| crystal | space group | system | theory | remark | result | expt. |
|---|---|---|---|---|---|---|
| A-lanthana | - | +2% uniaxial strain along [0001] | DFT-PBE | - | length of lattice vector a 3.919 Å; unit-cell parameter c 6.306 Å; calculated density 6.451 g cm⁻³; average nearest-neighbour interatomic distance 2.440 Å; shortest O–neighbor distance in the first coordination shell 2.362 Å; longest O–X distance (X = first-shell neighbor) 2.752 Å | unstrained La2O3 (P-3m1): density = 6.51 g/cm³ (theoretical full density); unstrained La2O3 (hexagonal, P-3m1): a = 3.937, c = 6.13 Å |
| In3GaSe3S | P3m1 | - | rVV10 | - | volume per atom 29 Å^3/atom | - |
| Al<sub>2</sub>AsSb | P-4m2 | - | SevenNet-l3i5 (machine-learned potential) | - | Voigt–Reuss–Hill shear modulus 22.73 GPa; Hill-averaged Young's modulus 60.37 GPa; C<sub>11</sub> 88.63 GPa; C<sub>12</sub> 35.65 GPa; C<sub>13</sub> 47.66 GPa; C<sub>33</sub> 87.22 GPa | - |
| FeAgSi<sub>2</sub> | Pmn2<sub>1</sub> | at 6 GPa | DFT-PBE | - | magnetization M 0.2 μ_B/atom | - |
| MnFeCoSi | I-4 | - | DFT-PBE | - | length of lattice vector a 9.096 Å; unit-cell parameter c 4.613 Å | - |
| Mg3ZnO4 | P4/mmm | - | HSE06+D3(BJ) | - | calculated bandgap energy 4.5 eV | - |
| L12 NbCo3 | Pm-3m | - | DFT-PBE | - | volume per atom 12 Å^3/atom | - |
| θ-aluminum oxide | - | - | PW91 | - | harmonic average of the effective mass of holes over crystal directions 4.254 m_e | - |
| lithium hexafluoroantimonate(V) (LiSbF<sub>6</sub>) | R-3 | - | SevenNet-l3i5 (machine-learned potential) | without LO-TO splitting | highest Γ-point phonon frequency 634 cm^-1 | - |
| Si6C4SnGe | P1 | +1% biaxial strain in the (001) plane | DFT-r2SCAN | - | calculated bandgap energy 0.0 eV | - |
| IrPdSi<sub>2</sub> | Pmn2<sub>1</sub> | +1.5% biaxial strain in the (001) plane | DFT-PBEsol | - | volume per atom 15 Å^3/atom | - |
| PbGeSi<sub>14</sub> | P-42m | - | DFT (LDA) | - | volume per atom 21 Å^3/atom | - |